DFT results

According to optB88-vdW, Ca4 Ir4 La3 Y1 Zn4 (C2, #5) (remark: doubtful: it includes the strain energy of another functional's geometry) has a mixing energy relative to CaLaIrZn and CaYIrZn in the Amm2 structure of 1.360 meV/atom.